DFT results

baddeleyite-type HfO₂, Te substituting for O, 4-coordinate O site, mean O–Hf bond length 2.20 Å, spin-only moments 1 μB (charge +5) and 0 μB (charge +4), charge +5 in a higher-lying local minimum; DD-r²SCAN (remark: it has rearranged away from the named sites; one charge is never the lowest (negative U); an unsure charge correction; such values missed their lab check); vertical emission energy if radiative (electron capture at charge +5): 4.28 eV; vertical photoionization energy (electron release from charge +4): 6.41 eV